DFT results

AlN, pair made of Mg at the Al position and Zr at the Al position, charge -1, spin 1/2, about Cs symmetry, nucleus: Al with 4 N at 1.86 to 1.91 Å, 3.3 Å from the atom with the most spin, mean of 2 alike by DFT-HSE06 (remark: the isotropic part lacks core polarization) → principal ²⁷Al hyperfine value (smallest in size) 9.68 MHz, principal ²⁷Al hyperfine value (middle in size) 10.6 MHz, principal ²⁷Al hyperfine value (largest in size) 13.7 MHz